Simulation summary

Q: What does HSE give for the potassium hafnium oxide K2HfO3 [Pnma]?
A: The calculated band gap is 5.20 eV.

Task: estimate the r²SCAN+rVV10 with HSE06 band edges result for CuScS2(11-20)/SrTiN2(001).
Answer: valence offset (film less substrate) 0.415 eV and conduction offset (film less substrate) 0.346 eV

Task: estimate the a dielectric-dependent hybrid + spin-orbit coupling result for KNbO3/LaxY1−xScO3 (x = 0.5), coherently strained to (001)-oriented KNbO3.
Answer: hole barrier from the first layer into the second 0.190 eV, calculated first layer's gap 2.89 eV and calculated second layer's gap 6.31 eV

Q: What does r²SCAN+rVV10 give for TiAlN2(001) [rock salt (100)]/BaSiN2(010)?
A: The shortest distance across is 2.33 Å and the interface dipole is 1.82 eV.